## coesite (silicon(IV) oxide) (C2/c, monoclinic), under biaxial strain of +2% in the (100) plane, other dimensions fixed
HSE06 hybrid DFT results
calculated E_gap: 7.39 eV
lab value: unstrained SiO2 (α-quartz, P3121): band gap 8.9 eV